DFT (PBE) predicts that w-indium nitride has a lattice constant a of 3.583 Å, a lattice constant c of 5.791 Å, a density of 6.647 g/cm³, a mean distance to the nearest neighbour of 2.184 Å and a mean distance from In to its 4 nearest neighbours of 2.187 Å. In the lab, it shows a = 3.533, c = 5.693 Å (hexagonal) and a density of 6.88 g/cm³ (wurtzite, 300 K).
EAM (force field) predicts that the Pd3Ag (100) surface in I4/mmm (film thickness 7.8 Å) has a surface energy of 1.43 J/m2.
SevenNet-l3i5 (machine-learned potential) gives a neutral lithium-site vacancy (next to 3 Fe, 4 Li, 1 Mo and 5 P) in Li4MoFe3P4 in Amm2 (24-atom supercell, referenced to the pure elements) a formation energy of 1.32 eV.
r2SCAN meta-GGA gives Cu2GeTe3 in Imm2 a theoretical band gap of 0.00 eV.
DFT (PBEsol) predicts that ordered Ga0.5Al0.5P0.5Sb0.5 in R3m has a theoretical band gap of 0.00 eV.
DFT (PBEsol) predicts that tetragonal molybdenum dioxide has a magnetic moment of 0.62 μB/atom.
DFT (PBE) predicts that the GaAlO3 (11-20) surface in R-3 (film thickness 7.4 Å) has a mean distance to the nearest neighbour of 1.857 Å, a distance between the film's outermost nuclei of 6.887 Å and a shortest distance between two atoms of 1.769 Å.
DFT (PBEsol) gives the wurtzite indium phosphide (11-20) surface (film thickness 14.7 Å) (remark: doubtful: it includes the strain energy of another functional's geometry) a surface energy of 0.61 J/m2. Experimentally, InP (F-43m) has a surface energy of 0.86 J/m² (single crystal, (110) face, indentation bend fracture).
vdW-DF-C09 gives a sheet of 3R-MoSe2 in R3m (3 layers) (remark: doubtful) an ionization potential of 5.23 eV.
DFT (PBEsol) gives RuIrO4 in Cmmm (in-plane biaxial strain of -1.5%, (100)-oriented, i.e. {110} in the tetragonal setting) a lattice constant a of 6.232 Å, a lattice constant b of 6.370 Å and a lattice constant c of 3.087 Å.
DFT-LDA gives ordered MgGe0.5Si0.5N2 in Pc (remark: doubtful: it includes the strain energy of another functional's geometry) a formation energy of -1.16 eV/atom.
r2SCAN meta-GGA gives NbWMo2S8 in Pmm2 (remark: doubtful) a density of states within about 0.4 eV of the Fermi level of 0.229 states/eV per atom.